OsScO$_{4}$ (I4$_{1}$md, No. 109)
functional: DFT-HSE06
theoretical E$_{g}$ (direct): 1.68 eV
bandgap calculated with spin–orbit coupling (SOC): 1.56 eV
volumetric mass density: 7.29 g/cm3
formation energy with respect to competing phases: -36 meV per atom

TiPtEuTe$_{5}$ (P2$_{1}$/m, No. 11)
functional: DFT-r2SCAN
volumetric mass density: 7.20 g/cm3
formation energy with respect to competing phases: 84 meV per atom
atomization energy per atom: 3.87 eV atom⁻¹
DOS(E$_{F}$): 0.22 per eV per atom

Ca$_{2}$SrH$_{6}$ (Pnma, No. 62)
functional: DFT-r2SCAN
volumetric mass density: 2.51 g/cm3
formation energy with respect to competing phases: 10 meV per atom
atomization energy per atom: 2.88 eV atom⁻¹

RuNa$_{4}$O$_{5}$ (C2, No. 5)
functional: DFT-r2SCAN
cell volume per atom: 12.6 Å3/atom

Fe$_{2}$MnO$_{4}$ (P3m1, No. 156)
functional: the RPA on the spins' coupling (on r²SCAN+U's orbitals)
FM stabilisation energy in the random-phase approximation (RPA): -299 meV per magnetic atom

Li2Ti2VN5 (P-1)
functional: DFT-r2SCAN
theoretical band-gap energy: 0.81 eV

Au$_{2}$Si$_{3}$Bi (P$\bar{1}$, No. 2)
functional: DFT-r2SCAN
volumetric mass density: 8.54 g/cm3
formation energy with respect to competing phases: 58 meV per atom
atomization energy per atom: 3.81 eV atom⁻¹
DOS(E$_{F}$): 0.16 per eV per atom

(30$\bar{3}$2) AuPtHo surface (P$\bar{6}$2m, No. 189)
functional: DFT-r2SCAN
E$_{surf}$: 1.23 J m⁻²